In2 Mg5 Sn1 (space group Immm); r2SCAN; V/N 22.5 Å3/atom
Sc14MgHf (space group P4/mmm); r2SCAN; V/N 24.9 Å3/atom
Ba3YBi2O9 (space group P-3m1); r2SCAN; V/N 16.2 Å3/atom
Heusler LiPd2Ge (space group Fm-3m); r2SCAN; V/N 13.7 Å3/atom
Bi2 Ca1 In3 (space group C2/c); r²SCAN+rVV10; V/N 28.7 Å3/atom
Bi1 In2 Mo1 O8 (space group Cmmm); r2SCAN; V/N 12.9 Å3/atom
Al4 Ca2 Cu3 Pt1 (space group P-4m2); r2SCAN; V/N 18.0 Å3/atom
Al1 O12 Pu3 Rb2 (space group R-3m); r2SCAN; V/N 16.4 Å3/atom
Au3 Ca1 In3 (space group Pmmn); r2SCAN; V/N 22.9 Å3/atom
Al1 Pd2 Pt8 (space group Immm); r2SCAN; V/N 15.8 Å3/atom
Co1 Cr1 Rh2 (space group I4/mmm); r2SCAN; V/N 13.2 Å3/atom
Ti3Ge2 (space group P4/mbm); r2SCAN; V/N 16.0 Å3/atom
Cu2 Rh7 Y3 (space group R-3m); r2SCAN; V/N 16.7 Å3/atom
Co2 Ga1 Tm6 (space group Immm); r2SCAN; V/N 22.6 Å3/atom
PdAuGe2 (space group P-3m1); r2SCAN; V/N 18.0 Å3/atom
Mn1 Ni1 Sb2 (space group P-3m1); r2SCAN; V/N 19.3 Å3/atom
Bi1 Ca4 H1 Sn1 (space group Cmcm); r²SCAN+rVV10; V/N 27.2 Å3/atom
Ag1 Au2 Cu2 Pd2 (space group C2/m); r2SCAN; V/N 15.0 Å3/atom
Be1 O3 Se1 (space group Pbca); r2SCAN; V/N 12.1 Å3/atom
Au7 Ba2 Ge1 (space group P-4m2); r2SCAN; V/N 24.4 Å3/atom
Ba4 Hf1 Nb9 O18 (space group P4/mmm); r2SCAN; V/N 13.5 Å3/atom
Cs2Pu3RuO12 (space group P-1); r²SCAN+U; V/N 18.0 Å3/atom
Ge7 Ti4 Zn1 (space group I-4m2); r2SCAN; V/N 15.9 Å3/atom
C$_{13}$H$_{16}$N$_4$O$_2$ (space group P2$_1$2$_1$2); r²SCAN+rVV10; V/N 8.7 Å3/atom